Simulation summary

Formula & Case & Method & Total spin population on the atoms of the first reactant \\
\hline
gas-phase abstraction TS for Nb(CH3O)5 + O → Nb(CH3O)4(HCHO) + OH & along the triplet reaction coordinate & ωB97X-D3(BJ) & 0.84 \\